When an In atom (bonded to 6 O; 2.61 Å from the defect) at interstitial H (charge +1; as a hydroxyl; nearest metals Ga at 2.4 Å, Ga at 2.5 Å, In at 2.5 Å, In at 2.6 Å and Zn at 3.3 Å) in amorphous InGaZnO4 is calculated with LAK on r²SCAN geometries (remark: such values missed their lab check, which had only other elements; a learned potential made the glass), the C_Q(¹¹⁵In) is -83 MHz.

We ran r2SCAN meta-GGA on the recoil ejection of Si(CH3)2 from the surface of amorphous SiO2 with 4.1 Si-CH3 per nm² (kick along the outward normal to the group Si(CH3)2 as a whole, which has 2 Si-O bonds to the surface and whose Si lies 2.64 Å below the highest atom, 1.45 nm² cell at 0 K) (remark: a learned potential made the glass; on a coarse k-mesh that may miss the band edges) and found that its theoretical slab band gap before the recoil is 6.20 eV.